compound & space group & theory & remark & m$_{e}$* [m_0] \\
\hline
AgBi$_{2}$PO$_{6}$ & No. 10 & PBEsol+D3(BJ) & doubtful: the gap is so narrow that the bands may be inverted & 1.74 \\
Si$_{2}$Sb$_{2}$TeSe$_{5}$ & No. 1 & r²SCAN & - & 0.18 \\
KNaZrCl6 & I-4 & PBEsol & doubtful & 2.29 \\
NaK$_{2}$TlBr$_{4}$ & No. 65 & LDA & doubtful & 0.44 \\
CsKPb$_{2}$O$_{3}$ & No. 5 & PBEsol & - & 0.51 \\
Hf$_{2}$SnGeO$_{8}$ & No. 65 & rSCAN & - & 0.37 \\
Cu$_{2}$InGaO$_{4}$ & No. 187 & r²SCAN & - & 0.52 \\
CaLaNS & No. 160 & WC & - & 0.60 \\